First-principles data

* lone NH₃ molecule on substrate-free graphene with a C6 ring vacancy whose 6 perimeter carbon sites are occupied by nitrogen: rev-vdW-DF2 on r²SCAN+rVV10 geometries (remark: r2SCAN+rVV10 missed its lab check on the few such cases measured; one such state, which may not be the lowest) energy relative to the free gas (dissociated and chemisorbed) -0.044 eV